Calculated properties

compound  case  theory  remark  result
Ge  Sb at a substitutional site (Sb(Ge)), at the measured lattice, charge +1, atom: Ge with 3 Ge at 2.44 to 2.45 Å and 1 Sb at 2.62 Å, 2.6 Å from the defect  HSE06 ΔSCF on r²SCAN geometries  such values missed their lab check; one k-point can split like atoms by about 0.3 eV  core-level Ge 2p binding-energy shift (relative to the perfect crystal) 0.44 eV
rutile TiO₂ with 1 Ti replaced by Si in a supercell of 8 formula units  coherent (101) epitaxy on SnO₂, film symmetry P1, in the basis of the undistorted rutile cell  DFT (LDA)  not checked against measurements; undoped rutile TiO2 comes out much too soft; includes local shifts around the defects  mean polar displacement of Ti along a 0.027 Å; mean polar displacement of Ti along b 0.008 Å; mean polar displacement of Ti along c 0.001 Å
V_O defect in amorphous InGaZnO₄ generated with a cooling rate of 3 K/ps  site-averaged, O coordination: 1 In + 1 Ga + 2 Zn  DFT (r2SCAN)  a learned potential made the glass; not checked against measurements  energy relative to the average O site (charge +2) 0.12 eV
surface product of (t-BuN)2Mo(NMe2)2 + O-H* → O-Mo(N-t-Bu)2(NMe2)* + NHMe2 on a-Al₂O₃ with 7.2 OH sites per square nanometer  H2 adsorbed, simulation cell cross-section 2.22 nm²  r²SCAN+rVV10  one patch of a glass that a learned potential made; the precursor's own reaction is doubtful; the slab has a lower form  shortest distance from the molecule's H to the surface's O 2.41 Å; net Bader charge of the adsorbed molecule -0.01 e
the transition state in the aqueous cleavage of the Ge-Si bond of Ge(SiH3)3-SiH3 (a cluster model of SiGe) by HF2⁻  3 further explicit waters, etchant at 1 mol/L, direct path with no adduct; at this point: Si-F forms, Ge-F forms, Ge-Si breaks and H transfer  ωB97M-V/SMD//B3LYP-D4  -  Ge-Si Wiberg bond order (bond to the leaving group) 0.13; intrinsic atomic orbital charge on the central Ge 0.28 e; intrinsic atomic orbital charge on the leaving Si -0.04 e; Ge-F Wiberg bond order (forming bond) 0.47
nitrogen substituting for oxygen in amorphous Ga₂O₃  O site, first coordination shell in the undefected structure: 3 Ga at 1.81, 1.89, 1.90 Å  DFT (r2SCAN)  a learned potential made the glass; not checked against measurements, and a related check on crystals missed; the RPA puts such levels lower in energy; one site in one model  transition level below conduction band (+1/-1) 1.15 eV
gaseous InBr3(PMe3)  name: tribromo(trimethylphosphine)indium  ωB97M-V//ωB97X-D3(BJ)  not checked against measurements  vertical ionization energy 9.53 eV; adiabatic ionization energy (the cation is in loosely held pieces) 8.76 eV; adiabatic electron affinity 1.48 eV; anion vertical detachment energy 2.68 eV
amorphous form of In₂O₃  10 non-hydroxyl O atoms (those within 4 Å of the defect) at interstitial H (charge -1; as a hydroxyl; nearest metals In at 2.6 Å, In at 2.7 Å, In at 3.0 Å, In at 3.2 Å and In at 3.2 Å)  DFT (r2SCAN)  not checked against measurements; a learned potential made the glass; it may ionize in a larger cell; metals trap two of the electrons, and in HSE06 such forms are almost never as stable as charge +1; includes a lasting rearrangement of the glass; without the cell's charged background, about 0.2 eV higher per unit of positive charge  mean initial-state O 1s binding-energy shift (relative to the same atoms without the defect) 0.08 eV
the gas-phase abstraction IrH(CO)4 + OH → Ir(CO)4 + H2O  -  ωB97M-V//ωB97X-D3(BJ)  this method missed its lab check on activation energies; strong spin-orbit coupling is left out  activation enthalpy at 298 K (from separated reactants, doublet path) -7.8 kJ/mol
unpassivated clean GaN(112̄0) surface  reaction Zn (adatom) + Ga (top layer) → Zn (top layer) + Ga (adatom) (an adatom's exchange into the top layer), periodic surface cell, 1.14 nm²  HSE06-D3(BJ)//r²SCAN+rVV10  not checked against measurements  reaction energy 0.31 eV; reaction energy (to the product, at the best site found) 0.34 eV
isolated argon atom on freestanding graphene with a one-ring, six-atom nanopore whose 6 rim carbons are replaced by oxygen  -  rev-vdW-DF2 on r²SCAN+rVV10 geometries  r2SCAN+rVV10 missed its lab check on the few such cases measured; partly strain, at r2SCAN+rVV10's lattice constant  energy relative to the free gas (at the transition state for passing through) 0.41 eV; barrier to pass through the sheet from its physisorption well 0.52 eV
ZnO  N interstitial defect (Nᵢ), charge state +1, S = 1, approximately Cs symmetry  r²SCAN on HSE06 geometries  such values missed their lab check; not corrected for spin contamination  zero-field splitting D (spin-spin part only) 32790 MHz; size of the zero-field splitting E (spin-spin part only) 315 MHz
the reaction Mo(CO)6* + O* → Mo(CO)5* + CO2* on Mo(110) precovered with 4.6 O per nm²  1.75 nm² cell  rev-vdW-DF2  this method missed its lab check on clean surfaces' barriers; the barrier may be too high, as the path starts above the reactants' lowest state  activation barrier from the separately adsorbed reactants 1.90 eV
anatase (TiO₂)  Cu dopant on a Ti site (Cu(Ti)), charge +1, spin 2, about Cs symmetry, nucleus: Cu with 6 O at 1.94 to 2.04 Å, part of the defect and with the most spin  DD-PBE0 on HSE06 geometries  transition-metal guests' couplings missed their lab check; a lower, rearranged state exists; the orbital term is left out, and may be large  axial ⁶³Cu hyperfine coupling b (A∥ = a + 2b) 1.93 MHz
amorphous HfO₂ with 6.7 OH per 100 Å² of surface  reaction O-H* + HfCp(NMe2)3 → O-Hf(C5H5)(NMe2)2* + HNMe2 (HfCp(NMe2)3 = (cyclopentadienyl)tris(dimethylamido)hafnium) at a full inhibitor layer of butylphosphonic acid (bound by BuPO3H2 + OH* → PC4H10O3* + H2O; 3.3 per nm²), 1.19 nm² supercell, gas pressure 10 Pa  transition-state theory on ωB97M-V//r²SCAN+rVV10  not checked against measurements; from a constrained structure, not a true saddle; one patch of a glass that a learned potential made; the final products' energy is unknown; with estimated vibrations  log10 of the net rate per site in s⁻¹, ignoring competing reactions (150 °C) -52.1; log10 of the net rate per site in s⁻¹, ignoring competing reactions (250 °C) -43.5; log10 of the net rate per site in s⁻¹, ignoring competing reactions (350 °C) -37.7
SiCl4 adsorbed on β-Si3N4(0001) with 6.0 NH2 and 6.0 NH per nm²  coverage 0.67 per nm², intact  ωB97M-V//r²SCAN+rVV10  not checked against measurements  adsorption energy (negative if bound) -0.45 eV